Calculated properties

Crystal	Space group	System	Theory	Remark	Result
SnPb3S4	#25	under uniaxial strain of -1.2% in the [010] direction	rev-vdW-DF2	-	strain energy Es 0.770 meV per atom; σ_uniaxial (tensile > 0) -0.755 GPa
La2Cu4P3	I-4m2	-	MACE-MPA-0 (machine-learned potential)	-	average volume per atom 17.7 Å^3/atom
LaLuSi2	Amm2	-	r2SCAN+D3(BJ)	-	DOS within ~0.2 eV of EF 0.620 states/eV per atom; Fermi velocity averaged over the Fermi surface 3.479 10⁵ m/s
CuPt3Co3	#8	-	HSE	doubtful: the run may have ended in a false, metastable or unconverged electronic or spin state	net spin moment 1.00 μB per atom